Crystal, Symmetry, System, Method, Remark, Result, experimental value
NaReO4, I41/a, on the lattice of AgReO4, DFT-PBE, -, G_VRH 7.50 GPa; Young's modulus E in the Hill approximation 20.20 GPa; C11 38.30 GPa; C12 3.11 GPa; C13 20.42 GPa, -
Mg6ZnO7, "C2/m, #12", -, SevenNet-l3i5 (machine-learned potential), -, "G_VRH 92.38 GPa; Young's modulus E in the Hill approximation 228.2 GPa; Poisson's ratio (Voigt–Reuss–Hill average) 0.235; speed of sound (longitudinal, polycrystalline) 8.223 km/s; S-wave velocity of the polycrystalline material 4.840 km/s; Debye temperature Θ_D from the average sound velocity 748.2 K", -
AuBe, "R-3m, #166", -, PET-OMat-S (machine-learned potential), -, G_VRH 12.72 GPa; Young's modulus E in the Hill approximation 36.97 GPa; ΔE (vs. P213 phase) 244.7 meV/atom, -
Ge3C, P3m1, -, GFN1-xTB (tight binding), -, G_VRH 31.41 GPa; Young's modulus E in the Hill approximation 84.85 GPa; C11 128.8 GPa; C12 82.63 GPa; C13 57.29 GPa; C33 208.6 GPa, -
Ca2ZrTiO6, "P4/mmm, #123", -, SevenNet-l3i5 (machine-learned potential), -, G_VRH 86.85 GPa; Young's modulus E in the Hill approximation 222.0 GPa; C11 278.3 GPa; C12 138.2 GPa; C13 85.25 GPa; C33 326.1 GPa, -
K2Mg2PSb, P3m1, -, DFT-PBE, -, G_VRH 8.18 GPa; Young's modulus E in the Hill approximation 21.74 GPa; C11 54.95 GPa; C12 22.34 GPa; C13 3.98 GPa; C33 33.14 GPa, -
CoCu, "Cm, #8", -, SevenNet-l3i5 (machine-learned potential), -, "G_VRH 64.32 GPa; Young's modulus E in the Hill approximation 174.6 GPa; Poisson's ratio (Voigt–Reuss–Hill average) 0.357; speed of sound (longitudinal, polycrystalline) 5.709 km/s; S-wave velocity of the polycrystalline material 2.691 km/s; Debye temperature Θ_D from the average sound velocity 400.1 K", -
Ga3Al2P2Sb3, "Imm2, #44", -, PET-MAD-S 1.6 (machine-learned potential), -, "G_VRH 35.54 GPa; Young's modulus E in the Hill approximation 88.81 GPa; Poisson's ratio (Voigt–Reuss–Hill average) 0.249; Vickers hardness (empirical model) 5.367 GPa; speed of sound (longitudinal, polycrystalline) 4.846 km/s; S-wave velocity of the polycrystalline material 2.800 km/s", -
IrCo3GeSi3, "R3, #146", -, PET-OMat-S (machine-learned potential), -, G_VRH 83.87 GPa; Young's modulus E in the Hill approximation 220.9 GPa; C11 309.4 GPa; C12 146.7 GPa; C13 137.0 GPa; C33 352.4 GPa, -
FeAl, "Pm-3m, #221", -, MACE-MPA-0 (machine-learned potential), -, G_VRH 90.31 GPa; Young's modulus E in the Hill approximation 223.0 GPa; C11 201.1 GPa; C12 109.3 GPa; C44 141.7 GPa; Poisson's ratio (Voigt–Reuss–Hill average) 0.234, Young's modulus 263 GPa (ordered bcc)
Sn2GeSiO8, "Pmmm, #47", -, SevenNet-l3i5 (machine-learned potential), -, "G_VRH 111.3 GPa; Young's modulus E in the Hill approximation 283.8 GPa; Poisson's ratio (Voigt–Reuss–Hill average) 0.275; speed of sound (longitudinal, polycrystalline) 7.698 km/s; S-wave velocity of the polycrystalline material 4.287 km/s; Debye temperature Θ_D from the average sound velocity 645.9 K", -
4H-SiC, -, relaxed from P63mc polymorph 1, rev-vdW-DF2, -, G_VRH 187.1 GPa; Young's modulus E in the Hill approximation 435.2 GPa; ΔE (vs. P-6m2 phase) -530.6 meV/atom; Poisson's ratio (Voigt–Reuss–Hill average) 0.163; Vickers hardness (empirical model) 28.25 GPa, "Young's modulus 480 GPa (4H, single crystal, 298 K, p-type layer, doubly-clamped beams, resonant beam frequency), Poisson's ratio 0.14 (4H, single crystal, 298 K), Knoop hardness 23.98 GPa (4-layer polytype, ceramic, 300 g load, mixed 4H/6H, powder with 1.69 wt% O); SiC (phase not stated): shear modulus 174 GPa"
CdZn5O6, "P3m1, #156", -, MACE-MPA-0 (machine-learned potential), -, G_VRH 33.52 GPa; Young's modulus E in the Hill approximation 91.86 GPa; C11 162.7 GPa; C12 95.13 GPa; C13 87.86 GPa; C33 196.9 GPa, -
gray As, R-3m, -, PBE+D3(BJ), -, G_VRH 42.03 GPa; Young's modulus E in the Hill approximation 101.2 GPa; ΔE (vs. Cmce phase) -49.37 meV/atom; Poisson's ratio (Voigt–Reuss–Hill average) 0.204, Young's modulus 75.8 GPa
Zn4S2SeTe, "P1, #1", "P1 configuration, 58% heteroatomic pairs", Stillinger-Weber (force field), -, G_VRH 35.18 GPa; Young's modulus E in the Hill approximation 92.77 GPa; ω_max(Γ) of the simulation cell 434.8 cm-1; ΔE vs. Cm order 5.291 meV/atom, -
SnGe, P63mc, -, GFN1-xTB (tight binding), -, G_VRH 23.98 GPa; Young's modulus E in the Hill approximation 64.05 GPa; C11 99.28 GPa; C12 50.73 GPa; C13 42.09 GPa; C33 116.8 GPa, -
cubic BaTiO3, Pm-3m, -, PET-OMat-S (machine-learned potential), -, G_VRH 104.2 GPa; Young's modulus E in the Hill approximation 257.1 GPa; C11 276.0 GPa; C12 102.7 GPa; C44 118.0 GPa; Poisson's ratio (Voigt–Reuss–Hill average) 0.233, "Young's modulus 120 GPa (cubic, ceramic, above Tc), C11 214 GPa (cubic), C12 140 GPa (cubic), C44 108 GPa (cubic, single crystal, paraelectric phase); BaTiO3 (P4mm): Poisson's ratio 0.34 (ceramic, 298 K, about 99% dense, ultrasonic); BaTiO3 (tetragonal, P4mm): shear modulus 67 GPa (polycrystal, 293 K, isotropic average from single-crystal data)"
Ta2VC3, P-6, -, PET-OMat-S (machine-learned potential), -, G_VRH 89.02 GPa; Young's modulus E in the Hill approximation 238.4 GPa; C11 317.9 GPa; C12 223.2 GPa; C13 151.2 GPa; C33 563.7 GPa, -
In3Ga3N4As2, "P3m1, #156", -, PET-MAD-S 1.6 (machine-learned potential), -, G_VRH 39.16 GPa; Young's modulus E in the Hill approximation 104.4 GPa; C11 145.4 GPa; C12 77.07 GPa; C13 74.65 GPa; C33 206.1 GPa, -
Mo2Se3Te, "P-6m2, #187", "P3m1 configuration, 15% heteroatomic pairs", PET-OMat-S+D3(BJ) (machine-learned potential), -, G_VRH 32.57 GPa; Young's modulus E in the Hill approximation 80.96 GPa; ω_max(Γ) of the simulation cell 342.1 cm-1; energy measured from that of the P3m1 ordering with an unlike-pair fraction of 6% 0.010 meV/atom; Poisson's ratio (Voigt–Reuss–Hill average) 0.243, -
InGa2Sb3, "I-4m2, #119", -, DFT-PBEsol, doubtful, G_VRH 24.54 GPa; Young's modulus E in the Hill approximation 62.97 GPa; C11 82.32 GPa; C12 26.02 GPa; C13 36.11 GPa; C33 73.89 GPa, -
Sn2GeSi, "R3m, #160", -, SevenNet-l3i5 (machine-learned potential), -, G_VRH 18.31 GPa; Young's modulus E in the Hill approximation 49.53 GPa; C11 73.28 GPa; C12 39.57 GPa; C13 46.56 GPa; C33 101.2 GPa, -
Cd2SeS, "P-4m2, #115", -, Stillinger-Weber (force field), -, G_VRH 35.94 GPa; Young's modulus E in the Hill approximation 89.14 GPa; C11 107.6 GPa; C12 26.49 GPa; C13 37.37 GPa; C33 96.96 GPa, -
YTaB4, "Pmmm, #47", -, PET-OMAD-S (machine-learned potential), -, "G_VRH 187.2 GPa; Young's modulus E in the Hill approximation 436.3 GPa; Poisson's ratio (Voigt–Reuss–Hill average) 0.166; speed of sound (longitudinal, polycrystalline) 7.406 km/s; S-wave velocity of the polycrystalline material 4.689 km/s; Debye temperature Θ_D from the average sound velocity 708.6 K", -